## ZrN [Fm-3m], In migration by the vacancy mechanism, on N's site, paired with a vacancy of N
RPBE on r2SCAN geometries results
remark: not checked against measurements
solute-vacancy binding energy (positive if they attract): 0.20 eV

## HfN [Fm-3m], indium diffusion by exchange with a vacancy, on N's site, paired with a vacancy of N
optB86b-vdW on r2SCAN geometries results
remark: not checked against measurements
solute-vacancy binding energy (positive if they attract): 0.32 eV

## TaN [P-6m2], yttrium diffusion by exchange with a vacancy, on Ta's site, paired with a vacancy of Ta
optB86b-vdW on r2SCAN geometries results
remark: not checked against measurements
solute-vacancy binding energy (positive if they attract): 0.82 eV

## MoP [P-6m2], rhodium diffusion by exchange with a vacancy, on Mo's site, paired with a vacancy of Mo
PBEsol on r2SCAN geometries results
remark: not checked against measurements
solute-vacancy binding energy (positive if they attract): 0.24 eV

## ZrSi2 [Cmcm], Mo migration by the vacancy mechanism, on Zr's site, paired with a vacancy of Zr, axes c < a < b
RPBE on r2SCAN geometries results
remark: not checked against measurements
solute-vacancy binding energy (positive if they attract): 0.36 eV

## NbN [P-6m2], gallium diffusion by exchange with a vacancy, on Nb's site, paired with a vacancy of Nb
RPBE on r2SCAN geometries results
remark: not checked against measurements
solute-vacancy binding energy (positive if they attract): 0.38 eV

## TiSi [Pnma], chromium diffusion by exchange with a vacancy, on Ti's site, paired with a vacancy of Ti, axes b < c < a
PBEsol on r2SCAN geometries results
remark: not checked against measurements
solute-vacancy binding energy (positive if they attract): 0.28 eV

## IrO2 [P42/mnm], Pt migration by the vacancy mechanism, on Ir's site, paired with a vacancy of Ir
PBEsol on r2SCAN geometries results
remark: not checked against measurements; a structure wasn't relaxed in its final electronic state
solute-vacancy binding energy (positive if they attract): 0.08 eV

## PtAl2 [Fm-3m], Zn migration by the vacancy mechanism, on Al's site, paired with a vacancy of Al
r2SCAN results
remark: not checked against measurements
solute-vacancy binding energy (positive if they attract): 0.02 eV

## RuAl [Pm-3m], Ga migration by the vacancy mechanism, on Ru's site, paired with a vacancy of Ru
r2SCAN results
remark: not checked against measurements
solute-vacancy binding energy (positive if they attract): 0.30 eV

## IrAl [Pm-3m], palladium diffusion by exchange with a vacancy, on Al's site, paired with a vacancy of Al
PBEsol on r2SCAN geometries results
remark: not checked against measurements; may not be converged with the cell's size
solute-vacancy binding energy (positive if they attract): -0.32 eV

## Ti5Si3 [P63/mcm], Nb migration by the vacancy mechanism, on Ti's site, paired with a vacancy of Ti
r2SCAN results
remark: not checked against measurements
solute-vacancy binding energy (positive if they attract): 0.04 eV

## AuAl2 [Fm-3m], magnesium diffusion by exchange with a vacancy, on Al's site, paired with a vacancy of Al
RPBE on r2SCAN geometries results
remark: not checked against measurements
solute-vacancy binding energy (positive if they attract): 0.07 eV

## Ru2Al3 [I4/mmm], lithium diffusion by exchange with a vacancy, on Al's site, paired with a vacancy of Al
PBEsol on r2SCAN geometries results
remark: not checked against measurements
solute-vacancy binding energy (positive if they attract): -0.09 eV

## Ti2AlN [P63/mmc], Mn migration by the vacancy mechanism, on Al's site, paired with a vacancy of Al
PBEsol on r2SCAN geometries results
remark: not checked against measurements
solute-vacancy binding energy (positive if they attract): -0.05 eV

## VN [P-6m2], rhodium diffusion by exchange with a vacancy, on N's site, paired with a vacancy of N
RPBE on r2SCAN geometries results
remark: not checked against measurements; may not be converged with the cell's size; the host rearranges differently round the pair and the lone vacancy
solute-vacancy binding energy (positive if they attract): 1.24 eV

## Mo2C [Pbcn], rhodium diffusion by exchange with a vacancy, on Mo's site, paired with a vacancy of Mo, axes a < c < b
optB86b-vdW on r2SCAN geometries results
remark: not checked against measurements
solute-vacancy binding energy (positive if they attract): 0.42 eV

## NiAl [Pm-3m], calcium diffusion by exchange with a vacancy, starting from Ca on Ni's site and a vacancy of Ni, whose lowest pair has Ca moved to Al's site
RPBE on r2SCAN geometries results
remark: not checked against measurements; may not be converged with the cell's size; the host rearranges differently round the pair and the lone vacancy
solute-vacancy binding energy (positive if they attract): 0.21 eV

## WC [P-6m2], antimony diffusion by exchange with a vacancy, on W's site, paired with a vacancy of W
RPBE on r2SCAN geometries results
remark: not checked against measurements
solute-vacancy binding energy (positive if they attract): 0.71 eV

## HfB2 [P6/mmm], silver diffusion by exchange with a vacancy, on Hf's site, paired with a vacancy of Hf
r2SCAN results
remark: not checked against measurements; may not be converged with the cell's size
solute-vacancy binding energy (positive if they attract): -0.06 eV

## Ni2Si [Pnma], tin diffusion by exchange with a vacancy, on Ni's site, paired with a vacancy of Ni, axes b < a < c
r2SCAN results
remark: not checked against measurements
solute-vacancy binding energy (positive if they attract): 0.48 eV

## Nb4N3 [I4/mmm], zinc diffusion by exchange with a vacancy, on Nb's site, paired with a vacancy of Nb
RPBE on r2SCAN geometries results
remark: not checked against measurements
solute-vacancy binding energy (positive if they attract): 0.23 eV

## TiSi2 [Cmcm], niobium diffusion by exchange with a vacancy, on Ti's site, paired with a vacancy of Ti, axes a < c < b
PBEsol on r2SCAN geometries results
remark: not checked against measurements
solute-vacancy binding energy (positive if they attract): 0.14 eV

## NbB2 [P6/mmm], Sn migration by the vacancy mechanism, on Nb's site, paired with a vacancy of Nb
optB86b-vdW on r2SCAN geometries results
remark: not checked against measurements
solute-vacancy binding energy (positive if they attract): 0.40 eV